When CsNa2RbSe2 (space group P4mm) is calculated with PBEsol, the compression modulus is 20 GPa.